[r2SCAN] TlCuZrS3 (#63): rms vibrational amplitude of Tl in the a direction at 298 K = 0.146 Å, rms displacement of Tl along the b axis at 298 K = 0.159 Å, u_rms of Tl along c at 298 K = 0.237 Å, rms vibrational amplitude of Cu in the a direction at 298 K = 0.121 Å, rms displacement of Cu along the b axis at 298 K = 0.129 Å, u_rms of Cu along c at 298 K = 0.099 Å
[r2SCAN] NaTm(SO4)2 (P21/m): rms vibrational amplitude of Na in the a direction at 298 K = 0.145 Å, rms displacement of Na along the b axis at 298 K = 0.100 Å, u_rms of Na along c at 298 K = 0.182 Å, rms vibrational amplitude of Tm in the a direction at 298 K = 0.088 Å, rms displacement of Tm along the b axis at 298 K = 0.079 Å, u_rms of Tm along c at 298 K = 0.091 Å
[r2SCAN] BaMg2O3 (#71): rms vibrational amplitude of Ba in the a direction at 298 K = 0.080 Å, rms displacement of Ba along the b axis at 298 K = 0.082 Å, u_rms of Ba along c at 298 K = 0.086 Å, rms vibrational amplitude of Mg in the a direction at 298 K = 0.071 Å, rms displacement of Mg along the b axis at 298 K = 0.071 Å, u_rms of Mg along c at 298 K = 0.068 Å
[r2SCAN] Sr2Bi2O5 (#62): rms vibrational amplitude of O in the a direction at 298 K = 0.118 Å, rms displacement of O along the b axis at 298 K = 0.112 Å, u_rms of O along c at 298 K = 0.110 Å
[r2SCAN] Na3PaF8 (I4/mmm): u_rms of Na along c at 298 K = 0.123 Å, Na RMS displacement ⊥ c at 298 K = 0.121 Å, u_rms of Pa along c at 298 K = 0.082 Å, Pa RMS displacement ⊥ c at 298 K = 0.082 Å, u_rms of F along c at 298 K = 0.125 Å, F RMS displacement ⊥ c at 298 K = 0.125 Å
[r2SCAN+rVV10] Bi3InSe6 (#160): u_rms of Bi along c at 298 K = 0.131 Å, Bi RMS displacement ⊥ c at 298 K = 0.101 Å, u_rms of In along c at 298 K = 0.152 Å, In RMS displacement ⊥ c at 298 K = 0.118 Å, u_rms of Se along c at 298 K = 0.118 Å, Se RMS displacement ⊥ c at 298 K = 0.103 Å
[r2SCAN+U] AlCrSbO6 (#102): u_rms of O along c at 298 K = 0.060 Å, O RMS displacement ⊥ c at 298 K = 0.068 Å
[r2SCAN] Ca4AsNSe (#107): u_rms of Se along c at 298 K = 0.085 Å, Se RMS displacement ⊥ c at 298 K = 0.115 Å
[r2SCAN] Cu2O3 (Fdd2): rms vibrational amplitude of Cu in the a direction at 298 K = 0.063 Å, rms displacement of Cu along the b axis at 298 K = 0.061 Å, u_rms of Cu along c at 298 K = 0.080 Å, rms vibrational amplitude of O in the a direction at 298 K = 0.074 Å, rms displacement of O along the b axis at 298 K = 0.078 Å, u_rms of O along c at 298 K = 0.087 Å
[r2SCAN+U] AgNiAuO4 (#74): rms vibrational amplitude of Au in the a direction at 298 K = 0.080 Å, rms displacement of Au along the b axis at 298 K = 0.072 Å, u_rms of Au along c at 298 K = 0.078 Å, rms vibrational amplitude of O in the a direction at 298 K = 0.098 Å, rms displacement of O along the b axis at 298 K = 0.097 Å, u_rms of O along c at 298 K = 0.097 Å
[r2SCAN] Y2O(CN2)2 (#15): rms vibrational amplitude of O in the a direction at 298 K = 0.078 Å, rms displacement of O along the b axis at 298 K = 0.078 Å, u_rms of O along c at 298 K = 0.074 Å, rms vibrational amplitude of N in the a direction at 298 K = 0.090 Å, rms displacement of N along the b axis at 298 K = 0.090 Å, u_rms of N along c at 298 K = 0.091 Å
[r2SCAN+rVV10] AgVP2Se6 (#1): rms vibrational amplitude of Ag in the a direction at 298 K = 0.188 Å, rms displacement of Ag along the b axis at 298 K = 0.181 Å, u_rms of Ag along c at 298 K = 0.238 Å, rms vibrational amplitude of V in the a direction at 298 K = 0.094 Å, rms displacement of V along the b axis at 298 K = 0.093 Å, u_rms of V along c at 298 K = 0.117 Å
[r2SCAN+rVV10] La4SbTe2Se (#10): rms vibrational amplitude of Te in the a direction at 298 K = 0.094 Å, rms displacement of Te along the b axis at 298 K = 0.093 Å, u_rms of Te along c at 298 K = 0.090 Å, rms vibrational amplitude of Se in the a direction at 298 K = 0.092 Å, rms displacement of Se along the b axis at 298 K = 0.094 Å, u_rms of Se along c at 298 K = 0.096 Å
[r2SCAN] Lu2Cu(SO4)2(TeO3)2 (#2): rms vibrational amplitude of Te in the a direction at 298 K = 0.079 Å, rms displacement of Te along the b axis at 298 K = 0.099 Å, u_rms of Te along c at 298 K = 0.092 Å, rms vibrational amplitude of S in the a direction at 298 K = 0.086 Å, rms displacement of S along the b axis at 298 K = 0.090 Å, u_rms of S along c at 298 K = 0.093 Å
[r2SCAN+U] CrZrTaO6 (#102): u_rms of O along c at 298 K = 0.067 Å, O RMS displacement ⊥ c at 298 K = 0.076 Å
[r2SCAN] Ca2MgBiN (#123): u_rms of N along c at 298 K = 0.081 Å, N RMS displacement ⊥ c at 298 K = 0.081 Å
[r2SCAN] MnSc2ZrS6 (R3): u_rms of Mn along c at 298 K = 0.112 Å, Mn RMS displacement ⊥ c at 298 K = 0.106 Å, u_rms of Sc along c at 298 K = 0.090 Å, Sc RMS displacement ⊥ c at 298 K = 0.091 Å, u_rms of Zr along c at 298 K = 0.085 Å, Zr RMS displacement ⊥ c at 298 K = 0.089 Å
[r2SCAN] CrTiVSe4 (#8): rms vibrational amplitude of Cr in the a direction at 298 K = 0.082 Å, rms displacement of Cr along the b axis at 298 K = 0.076 Å, u_rms of Cr along c at 298 K = 0.079 Å, rms vibrational amplitude of Ti in the a direction at 298 K = 0.081 Å, rms displacement of Ti along the b axis at 298 K = 0.101 Å, u_rms of Ti along c at 298 K = 0.083 Å
[r2SCAN+U] Y3VO6 (#36): rms vibrational amplitude of Y in the a direction at 298 K = 0.070 Å, rms displacement of Y along the b axis at 298 K = 0.066 Å, u_rms of Y along c at 298 K = 0.067 Å, rms vibrational amplitude of V in the a direction at 298 K = 0.070 Å, rms displacement of V along the b axis at 298 K = 0.068 Å, u_rms of V along c at 298 K = 0.063 Å
[r2SCAN] KBePO4 (potassium beryllium phosphate) (#33): rms vibrational amplitude of K in the a direction at 298 K = 0.116 Å, rms displacement of K along the b axis at 298 K = 0.140 Å, u_rms of K along c at 298 K = 0.132 Å, rms vibrational amplitude of Be in the a direction at 298 K = 0.087 Å, rms displacement of Be along the b axis at 298 K = 0.084 Å, u_rms of Be along c at 298 K = 0.080 Å
[r2SCAN+U] SrMn(BO3)2 (#148): u_rms of Sr along c at 298 K = 0.076 Å, Sr RMS displacement ⊥ c at 298 K = 0.088 Å, u_rms of Mn along c at 298 K = 0.071 Å, Mn RMS displacement ⊥ c at 298 K = 0.054 Å, u_rms of B along c at 298 K = 0.080 Å, B RMS displacement ⊥ c at 298 K = 0.066 Å
[r2SCAN] AlCrRhO6 (#102): u_rms of Al along c at 298 K = 0.054 Å, Al RMS displacement ⊥ c at 298 K = 0.061 Å, u_rms of Cr along c at 298 K = 0.051 Å, Cr RMS displacement ⊥ c at 298 K = 0.062 Å, u_rms of Rh along c at 298 K = 0.045 Å, Rh RMS displacement ⊥ c at 298 K = 0.049 Å
[r2SCAN+rVV10] WMoTe2Se2 (#187): u_rms of Se along c at 298 K = 0.073 Å, Se RMS displacement ⊥ c at 298 K = 0.078 Å
[r2SCAN] Cu4(NH3)(CN2)2 (P63mc): u_rms of Cu along c at 298 K = 0.123 Å, Cu RMS displacement ⊥ c at 298 K = 0.139 Å, u_rms of C along c at 298 K = 0.097 Å, C RMS displacement ⊥ c at 298 K = 0.122 Å, u_rms of N along c at 298 K = 0.101 Å, N RMS displacement ⊥ c at 298 K = 0.145 Å